crystal; symmetry; system; theory; remark; surface formation energy [J/m2]; lab value
Y₃Ni₃InSb₂; Imm2; (130) facet, no spin; r²SCAN; -; 1.1; -
CsBaSb; P6₃/mmc; (0001) facet; r²SCAN; may be polar; 0.3; -
HBO2; P21; (10-2) surface; r²SCAN; -; 0.3; -
Cs2Sn2Te5; C2/c; (31-1) surface; r2SCAN+rVV10; -; 0.2; -
Ir₃Ge; I4/mcm; (103) facet; r²SCAN; -; 2.4; -
PbY4Si3O13; P63; (10-12) surface; r²SCAN; may be polar; 1.3; -
Cs₂HgSiTe₄; C2/c; (100) facet; r2SCAN+rVV10; -; 0.2; -
SrLaNb₂O₃N₃; Pmc2₁; (010) facet; r²SCAN; -; 1.4; -
Ba₂SrMgTe₂S₃; P2₁/m; (101̄) facet; r2SCAN+rVV10; -; 0.4; -
TiO2; P-31m; (20-21) surface; r²SCAN; -; 0.9; TiO2 (rutile, P42/mnm): mean surface energy = 2.2 J/m² (calorimetry)
Bi2Cu3PdO7; P2/m; (10-1) surface; r²SCAN; perhaps lowered by a distortion; 0.7; -
TbScSe₂; C2/m; (100) facet; r²SCAN; -; 0.5; -